Calculated properties

r2SCAN run on wurtzite AlN (space group P63mc) finished: lattice constant a = 3.107 Å, lattice constant c = 4.979 Å, density = 3.271 g/cm³, mean distance to the nearest neighbour = 1.888 Å, shortest distance between two atoms = 1.888 Å [expt.: a = 3.111, c = 4.978 Å (wurtzite, bulk macrocrystals), density = 3.25 g/cm³ (ceramic)]
PBE run on InGa3Al2P6 (space group P3m1), Si substituting for Ga (site 2 of 3), 16.7% Si finished: lattice constant a = 3.948 Å, lattice constant c = 19.22 Å, mean distance from the doped site to its 4 nearest neighbours = 2.331 Å, change in volume per atom = -0.517 %
PBEsol run on CuAl2S4, Zn substituting for Al (4-fold site) in a sheet, 1 in 8 finished: lattice constant a = 3.533 Å, height between the outermost atoms = 9.129 Å, mean distance from the doped site to its 4 nearest neighbours = 2.290 Å, change in area per atom = -0.592 %
PBE+D3(BJ) run on indium gallium sulfide InGaS2 (space group P63mc, no. 186), Zn_In, 1 out of 8 finished: lattice constant a = 3.726 Å, lattice constant c = 15.54 Å, mean distance from the doped site to its 4 nearest neighbours = 2.368 Å, change in volume per atom = -1.779 %